First-principles data

| Crystal | Symmetry | Method | Remark | E_mix (ref. In₂GaAlSb₄ and In₂GaAlAs₄, both Pmm2) [meV/atom] |
|---|---|---|---|---|
| In₂GaAlSb₃As | No. 38 | PBE+D3 | doubtful: it includes the strain energy of another functional's geometry | 10.66 |